Formula & Space group & Case & Functional & net magnetization [μB/atom] \\
\hline
rhombohedral ferric bromide & R$\bar{3}$ & - & rVV10 & 0.00 \\
tetragonal CoAl$_{2}$Nb & I4/mmm & spins antiparallel between neighbouring (110) planes & GGA-PBEsol & 0.00 \\